According to PBE0-D3(BJ), gaseous BiCl2(OH) has a Bi-Cl distance (centre to ligand) of 2.435 Å, a Bi-O distance (centre to ligand) of 2.033 Å, an intrinsic atomic orbital charge on the central Bi of 1.28 e and a Bader charge on the central Bi of 1.67 e.
According to ωB97X-D3(BJ), gaseous BiCl⁺ (doublet, cation of: bismuth monochloride) has a Bi-Cl distance of 2.313 Å.